Calculated properties

Calculations on the reaction 5 TiF4(g) + 13 SiH3N(CH3)2(g) → Ti5Si3(s) + 13 CH3NCH2(g) + 10 SiF2(g) + 26 H2(g) with CCSD(T) with measured sublimation enthalpies and rev-vdW-DF2's formation energy of the solid yield a reaction enthalpy ΔH at T = 298 K of 25.17 eV.

With ωB97M-V with measured sublimation enthalpies, we obtain for the reaction Ru(Me-amd)2(CO)2(g) + 1/3 O3(g) → Ru(s) + 2 CH3NC(CH3)NCH2(g) + 2 CO(g) + H2O(g) (Me-amd: N,N'-dimethylacetamidinate) (remark: this method missed its lab check) a reaction enthalpy ΔH at T = 298 K of -0.01 eV.